{"compound": "wurtzite GaN alloyed with Sc at 25% of the cation sites", "system": "(0001) film at 0% biaxial strain, one quasi-random Ga36Sc12N48 cell, uniform polarization reversal through the layered hexagonal structure", "method": "r2SCAN+rVV10", "c-axis spontaneous polarization, half the polarization change on switching [μC/cm²]": 121.3, "average anion displacement relative to the cations [Å]": 1.211, "effective charge per anion over the polarization reversal path [e]": -3.00}
{"compound": "wurtzite AlN with B on 16.7% of the cation sites", "system": "(0001) film at +1% biaxial strain, one quasi-random Al40B8N48 cell, uniform polarization reversal through the layered hexagonal structure", "method": "r²SCAN", "c-axis spontaneous polarization, half the polarization change on switching [μC/cm²]": 138.6}